{"compound": "Sb3Te2S2", "space_group": "C2/m", "method": "r2SCAN+rVV10", "mean Bader charge (Sb) [e]": 0.82, "mean Bader charge (Te) [e]": -0.38, "mean Bader charge (S) [e]": -0.85}
{"compound": "CrAg₈", "space_group": "I4/mmm", "method": "r²SCAN", "unscreened plasma energy of free electrons [eV]": 6.18, "least unscreened plasma energy over polarisations [eV]": 6.10, "plasmonic quality −ε1/ε2 at 633 nm": 2.2, "sunlight absorbed by an opaque piece [%]": 18, "daylight through a 10 nm film [%]": 41, "width of hyperbolic range [eV]": 0.00}
{"compound": "Gd₃Ni₇B₂", "space_group": "P6₃/mmc", "method": "r²SCAN", "shear modulus [GPa]": 69.9, "Young's modulus [GPa]": 180, "Poisson ratio": 0.29, "density [g/cm³]": 9.44, "hydrostatic bulk modulus [GPa]": 143, "universal anisotropy index": 0.03}
{"compound": "Lu₃TlN", "space_group": "Pm3̄m", "method": "r²SCAN", "mean interband ε2 from 800 to 2500 nm": 3.7}
{"compound": "Ba₃PbTe₄", "space_group": "Pmmm", "method": "r2SCAN shifted to the HSE06 gap + SOC", "refractive index at long wavelengths": 2.80, "electronic permittivity": 7.82, "refractive index at 589 nm": 3.47, "birefringence at long wavelengths": 0.226, "birefringence at 589 nm": 0.716, "onset of direct absorption at 1 per μm [eV]": 1.81}
{"compound": "CsGaH3", "space_group": "P-1", "method": "r²SCAN", "hole mass (at 18° from the normal to the ab plane) [m_e]": 1.1, "hole mass (at 9° from b) [m_e]": 5.4, "hole mass (at 10° from the normal to the bc plane) [m_e]": 9.4}
{"compound": "Sr2IrGa6", "space_group": "P-3m1", "method": "r²SCAN", "width of hyperbolic range [eV]": 0.00, "mean interband ε2 from 800 to 2500 nm": 51}
{"compound": "TcO₂F₃", "space_group": "P1̄", "method": "r2SCAN+rVV10", "bulk over shear modulus": 2.35, "longitudinal sound speed [km/s]": 2.66, "transverse sound speed [km/s]": 1.39, "mean sound speed [km/s]": 1.55, "Debye temperature [K]": 192, "minimum lattice thermal conductivity [W/(m K)]": 0.52}
{"compound": "Ba₂Ca₄Bi₃F₂", "space_group": "I4/mmm", "method": "r2SCAN+rVV10", "site moments (Ba) [μB]": 0.10}
{"compound": "C12H26Br2N2O2", "space_group": "P-1", "method": "HSE06", "calculated least direct gap [eV]": 6.40, "calculated band gap with spin-orbit coupling [eV]": 6.35}
{"compound": "Zn₂GaAl", "space_group": "P4/mmm", "method": "r²SCAN", "colour CIELAB (L*)": 94, "colour CIELAB (a*)": -2, "colour CIELAB (b*)": -1, "colour CIELAB (C*)": 3}
{"compound": "LiBaBiCl₆", "space_group": "P312", "method": "r2SCAN+rVV10", "calculated least direct gap with spin-orbit coupling [eV]": 3.17}
{"compound": "CaCo5Ge3", "space_group": "Cmcm", "method": "r²SCAN", "magnetisation [T]": 0.51, "spin polarisation at Fermi level [%]": 1}
{"compound": "V₂WCr₆", "space_group": "R3̄", "method": "r²SCAN", "field gradient Vzz (Cr) [×10²¹ V/m²]": -0.59, "field gradient's asymmetry (Cr)": 0.51, "quadrupole coupling size (Cr) [MHz]": 2.15, "highest NQR line (Cr) [MHz]": 1.12}
{"compound": "Tl₃Pr₂NdTe₆", "space_group": "C2/m", "method": "r2SCAN+rVV10", "remark": "4f levels left out", "energy above hull [meV/atom]": 0.0, "density [g/cm³]": 6.90, "formation energy with spin-orbit coupling [eV/atom]": -1.216}
{"compound": "KMgAlBr₆", "space_group": "P3̄1c", "method": "r2SCAN+rVV10", "hole mass (in the ab plane) [m_e]": 3.4, "hole mass (along c) [m_e]": 5.9}